formula & symmetry & functional & result \\
\hline
rhombohedral ordered Ga$_{0.8}$Al$_{0.2}$P$_{0.2}$As$_{0.8}$ & R3m & GFN1-xTB (tight binding) & K$_{0}$ 59 GPa \\
trigonal Pd-Mg-Cu compound Pd$_{3}$MgCu$_{2}$ & P$\bar{3}$m1 & MACE-MPA-0 (machine-learned potential) & volume per atom 14.8 Å^3/atom \\